Simulation summary

Compound & Symmetry & Functional & Energy per atom referenced to the Fd$\bar{3}$m atomic arrangement [meV atom⁻¹] \\
\hline
tetragonal LiZn & P4/mmm, No. 123 & MACE-MPA-0 (machine-learned potential) & 63.51 \\